trigonal CsPdO₆I in P312, no. 149 by PBEsol+DMFT -> highest long-lived on-site d-electron moment in the paramagnetic (PM) phase 0.019 Bohr magnetons, largest equal-time local magnetic moment of any d shell 1.108 Bohr magnetons
tetragonal BaRhGeSi₂ in I4mm, no. 107 by PBEsol+DMFT -> highest long-lived on-site d-electron moment in the paramagnetic (PM) phase 0.031 Bohr magnetons, largest equal-time local magnetic moment of any d shell 1.114 Bohr magnetons, mass enhancement factor 1.024